{"compound": "uncovered, distorted (100) face of TaN in its cubic phase", "system": "surface Ta atom (bonded to 5 N, and to O of the adsorbate; 0.6 Å below the adsorbate-free surface's top heavy atom; one of 2 alike) beside intact adsorbed HCOOH, surface coverage 0.65 nm⁻²", "method": "RPBE ΔSCF on r2SCAN+rVV10 geometries", "remark": "its lab check passed, but had no case like this; the thin slab distorts; the surface is metastable, as it has a lower form; the slab is probably too thin, so it may be 0.4 eV off; its calibration, in a metal, may not carry over; at best metastable, as a reacted form is lower", "binding energy E_b of the tantalum 4f7/2 level with respect to the Fermi energy after calibration to one experimental line [eV]": 23.74}
{"compound": "dissociative attachment of a free electron to CHClBr2 (gas phase, products CClBr2⁻ and H)", "method": "PBE0-D3(BJ)//ωB97X-D3(BJ)", "remark": "not checked against measurements", "0 K thermochemical limit for the reaction [eV]": 1.71}
{"compound": "gas-phase ligand exchange Ir(hfac)(CO)2 + AlH3 → IrH(CO)2 + AlH2(hfac)", "system": "hfac: hexafluoroacetylacetonate", "method": "PBE0-D3(BJ)//ωB97X-D3(BJ)", "remark": "not checked against measurements", "ΔH of reaction at 298 K [kJ/mol]": -58.1}
{"compound": "Al3Ru2", "space_group": "I4/mmm", "system": "Si_Al center, Al site with multiplicity 2 and Wyckoff letter a", "method": "RPBE + defect scattering theory", "remark": "not checked against measurements", "average residual resistivity per at.% over crystal directions, dilute limit [μΩ cm per at.%]": 1.98}
{"compound": "monoclinic-phase (001) HfO2 on top of a-SiO2", "system": "model's 46 Hf atoms bonded to seven O in the monoclinic HfO2 in a stack", "method": "PBEsol on HSE06 geometries", "remark": "atoms' shifts narrowly missed their lab check; one small model of the interface; the frozen core made Hf's shifts 21% too large in test molecules", "mean initial-state Hf 4f binding-energy shift (relative to the mean line inside the monoclinic HfO2) [eV]": 0.01, "lowest initial-state Hf 4f binding-energy shift (relative to the mean line inside the monoclinic HfO2) [eV]": -0.38, "highest initial-state Hf 4f binding-energy shift (relative to the mean line inside the monoclinic HfO2) [eV]": 0.63}
{"compound": "dissociative ionization of gaseous CF3CF2CH3 by electron impact to give CH3CF2 + CF3⁺ + 2 e⁻", "system": "parent molecule: 1,1,1,2,2-pentafluoropropane", "method": "CCSD(T)//ωB97X-D3(BJ)", "0 K thermochemical limit for the reaction [eV]": 13.19}
{"compound": "single-atom Al on a free-standing graphene monolayer with a 4-atom vacancy (central C + 3 first neighbours)", "method": "RPBE on r2SCAN+rVV10 geometries", "remark": "not checked against measurements; leaving the opening costs more; this method shows no barrier at that structure", "barrier to cross the sheet from its most stable binding site [eV]": -0.23}
{"compound": "a free-standing (001) film of 2 cation layers cut from tetragonal (P42/nmc) ZrO2", "system": "indexed on a 3.6 × 3.6 × 5.2 Å cell, with 2 H2O taken up on each face per 26 Å² cell", "method": "r2SCAN+rVV10", "remark": "not checked against measurements", "ΔE_bulk of the parent phase relative to the m-phase (P21/c) [meV per cation]": 60.9}